Simulation summary

crystal  space group  system  theory  remark  calculated energy band gap [eV]  measured
RbKP6  I422  -  B3LYP  -  2.3  -
rhombohedral graphite (C)  -  +1.2% uniaxial strain along [1-100]  GFN1-xTB (tight binding)  -  0.0  unstrained C (phase not stated): band gap = 5.48 eV (0 K, indirect)
C2H4N2S2  P21/c  -  GW (G0W0@r2SCAN)  -  4.0  -
Sr6IrO  P-31m  -0.8% uniaxial strain along [0001]  HSE06 hybrid DFT  -  0.0  -
NaCl  R3m  -3% biaxial strain in the (11-20) plane  PBEsol+D3  -  4.8  unstrained NaCl (Fm-3m): band gap = 9.0 eV (approximate, optical absorption)
GaBPAs  R3m  -  BEEF-vdW  -  0.1  -
RbNaCdTe2  Cm  -  DFT-LDA  -  1.1  -
C4H5F3O3  P-1  at 1.5 GPa  HSE06+D3  -  6.8  -
Ga3N2Sb  R3  -  HSE06+D3(BJ)  -  0.0  -
K3BiAs6Se12  P-3  -  HSE06 hybrid DFT  -  2.2  -
KScTe2  P63/mmc  -  evGW@r2SCAN  -  2.5  -
XeC2O4F2  C2/m  at 1.5 GPa  SCAN+rVV10  -  3.3  -
TeSeO4  Ima2  -  DD-r2SCANH  -  4.8  -
Ge2Te5  C2/m  +5.4% shear strain between [100] and [010]  optPBE-vdW  doubtful: the gap is so narrow that the bands may be crossed or inverted  0.1  -
Ti2Nb3CrN6  P3m1  on the lattice of Hf2Nb3CrN6  HSE06 hybrid DFT  -  0.0  -
W3VSe8  P-6m2  -  PBEsol+DMFT  -  0.0  -